crystal, space group, case, method, remark, result
MgHg₂Zn₂Te₅, No. 160, "(11-20) facet, 6.7 Å thick", r2SCAN, -, ionization energy 5.4 eV
HfZr₂N, No. 166, "(11-20) facet, 4.8 Å thick", HSE06, doubtful: it includes the strain energy of another functional's geometry, surface energy 2.0 J/m²
PdNb₂Te₆, -, "Mo_Nb defect in a sheet, 1 in every 6 substituted", HSE06, -, density of states within about 0.4 eV of the Fermi level 0.197 states/eV per atom
V₂Pt₉Zn, No. 123, "neutral Vac_Zn defect, cell size N_atoms = 48", PBEsol, -, density of states within about 0.4 eV of the Fermi level 0.893 states/eV per atom; spin polarisation near the Fermi level 34.50 %; net spin moment of the cell 4.33 μB; largest spin moment on one atom 0.809 μB
B₄P₂AsSb, No. 8, "(010) facet, 5.0 Å thick", HSE06, -, calculated band gap 0.5 eV
Ag₉Cu₃Sn₄, No. 6, "neutral Hᵢ defect, 32-site supercell, all Δμ = 0 relative to the elemental phases", PET-OMat-S (machine-learned potential), -, formation energy 0.6 eV
Mg₄Rh₂Ag₃, No. 164, "neutral V_Rh defect, cell size N_atoms = 36", r2SCAN, -, mean outward shift of the defect site's first shell of neighbours 0.023 Å; largest shift of a host atom 0.057 Å
Sc₃Pd₂Al₃Ga, No. 174, -, r2SCAN, -, density of states within about 0.4 eV of the Fermi level 0.547 states/eV per atom
LiNbO3-type zinc metatitanate, -, "Cu_Zn defect, 1 in every 8 substituted", SCAN+rVV10, -, net spin moment of the cell 1 μB; largest spin moment on one atom 0.689 μB
HfNi₂Si₂, No. 139, "Cu_Si defect, 1 in every 10 substituted", HSE06, -, substitution energy 2.2 eV
LiNbO2, P63/mmc, "W substituting for Li, 1 in 8", r2SCAN, -, lattice constant a 2.929 Å; mean distance from the doped site to its 6 nearest neighbours 2.169 Å; change in volume per atom 1.404 %
Nb₃B₂, No. 127, "Cd_Nb defect (12-fold site), 1 in every 18 substituted", HSE06, -, substitution energy 2.3 eV